Simulation summary

With r2SCAN-D4//ωB97X-D3(BJ), we obtain for the reactant complex of the gas-phase abstraction Pt(MeCp)(CH3)3 + H → Pt(MeCp)(CH2)(CH3)2 + H2 (doublet state) (remark: not checked against measurements) a ΔH_298 with respect to the isolated reactants of -1.9 kJ/mol.